Calculated properties

When a Zn atom (neighbours O at 1.95, 1.96 and 1.98 Å; H at 1.70 Å; nearest metal Zn at 2.86 Å; 1.7 Å from the defect) at an O vacancy holding one H (charge +1; as H on metal; the missing O was bonded to 4 Zn; nearest metals Zn at 1.9 Å, Zn at 2.1 Å, Zn at 2.4 Å, Zn at 2.8 Å and Zn at 2.9 Å) in amorphous In-Ga-Zn oxide (In:Ga:Zn = 1:1:4) is calculated with r2SCAN (remark: such values missed their lab check; a learned potential made the glass), the C_Q (e²qQ/h) of ⁶⁷Zn is -5.8 MHz and the electric field gradient asymmetry parameter is 0.63.
We ran HISS on the C(N) defect in wurtzite AlN (net spin 0 μB at charge +3 and 1 μB at charge +2) (remark: one charge is never the lowest (negative U); a lower electronic state was found; the spin is unsure; such values missed their lab check) and found that its structural relaxation energy of the q = +3 state from the atomic positions of the q = +2 state is 1.52 eV, its Huang–Rhys S of the final charge state +3 after a vertical transition at the geometry of charge state +2 is 31, its effective harmonic phonon energy of the q = +3 potential energy curve in the +3/+2 configuration coordinate diagram is 46 meV, its structural relaxation energy of the q = +2 state from the atomic positions of the q = +3 state is 1.55 eV, its Huang–Rhys S of the final charge state +2 after a vertical transition at the geometry of charge state +3 is 31 and its effective harmonic phonon energy of the q = +2 potential energy curve in the +3/+2 configuration coordinate diagram is 46 meV.
We ran ωB97M-V/SMD//B3LYP-D4 with 12 explicit outer waters on the aqueous equilibrium [Cd(H2O)7]²⁺ + C3H3N2⁻ ⇌ [Cd(C3H4N2)(OH)(H2O)4]⁺ + 2 H2O (ligand, in any protonation state: imidazole) (remark: this method missed its lab check; the method's mean absolute error on like measurements is 1.8 log units) and found that its binding constant expressed as log10 K at 25 °C is 10.8 and its standard Gibbs free energy change for the reaction at 25 °C is -61.5 kJ/mol.
When polar orthorhombic (Pca21) ZrO2 with Fe on 18.8% of the cation sites and compensating vacancies on 4.69% of the O sites (stress-free, one quasi-random Zr26Fe6O61 cell, single domain, axis 1 the long one and 3 along the polarization as counted from fluorite) is calculated with r2SCAN+rVV10, the clamped-ion contribution to the piezoelectric constant e33 is 0.59 C m⁻², the internal-strain term of e33 is -3.85 C m⁻² and the clamped-ion elastic constant C33 is 408 GPa.
We ran r2SCAN-D4//ωB97X-D3(BJ) on the gas-phase dissociation EtCOOH → CH3CH2CO2 + H (parent molecule: propionic acid) (remark: not checked against measurements) and found that its bond dissociation energy at 0 K is 4.27 eV.
When Ti(N(CH3)2)4* → Ti(N(CH3)2)3* + N(CH3)2* on the Al-terminated Al3Ti(110) surface is calculated with rev-vdW-DF2 (remark: this method missed its lab check; the barrier may be too low, as DFT didn't follow the whole path), the E_TS − E_IS, with the adsorbed reactant as initial state is 0.46 eV and the apparent activation energy relative to the gas-phase reactant is -1.09 eV.
When a vacancy of B next to a vacancy of N in BN [F-43m] (in its lowest form at each charge) is calculated with HSE06 (remark: not checked against measurements), the CTL (-1/-2) referenced to the valence band edge, cell volume changed hydrostatically by -1.5% is 2.898 eV, the CTL (-1/-2) referenced to the valence band edge, cell volume changed hydrostatically by +1.5% is 2.833 eV, the (-1/-2) transition level above the valence band maximum under +2% biaxial (001) in-plane strain, for the lowest-energy orientation is 2.680 eV, the ε(-1/-2) − E_VBM for the lowest-energy orientation under [110] uniaxial stress at -1% strain is 2.890 eV and the ε(-1/-2) − E_VBM for the lowest-energy orientation under [110] uniaxial stress at +1% strain is 2.829 eV.
When a Zr atom (bonded to 12 C) of gaseous bis(cyclopentadienyl)dimethylzirconium (ZrCp2Me2) (isolated molecule) is calculated with PBEsol ΔSCF on r2SCAN+rVV10 geometries (remark: its lab check passed, but lacked some of these elements; its calibration, in a metal, may not carry over; less sure for a transition metal in a compound), the Zr 3d5/2 core-electron binding energy (CEBE) relative to vacuum after calibration to a single measured line is 185.66 eV.
We ran ωB97M-V//ωB97X-D3(BJ) on the gas-phase dissociative ionization e⁻ + TaO(OMe)3 → Ta(OMe)3 + O⁺ + 2 e⁻ (remark: not checked against measurements) and found that its 0 K thermochemical threshold energy is 21.55 eV.
We ran ωB97M(2)//PBE0-D3(BJ) on the gas-phase reaction ZnCl(NiPr2) → ZnCl(NHiPr) + propene (remark: not checked against measurements) and found that its one-step enthalpy of the transition state relative to the reactants at 298 K is 269.5 kJ/mol.
We ran r2SCAN on Pd on Re's site at the I2 stacking fault on (0001) in Re [P63/mmc] (remark: not checked against measurements) and found that its E_seg at the site nearest the fault plane, negative for binding is 0.197 eV and its E_seg at the most stable site near the fault, negative for binding is 0.002 eV.
When interstitial H in amorphous In-Ga oxide (In:Ga = 3:1) (180-atom sample no. 1, Fermi level at the conduction band minimum, against ½H2) is calculated with r2SCAN (remark: a learned potential made the glass; not checked against measurements; includes a lasting rearrangement of the glass), the formation energy E_f at the most favorable site for OH with two neighboring trapped electrons at charge -1 is 0.16 eV.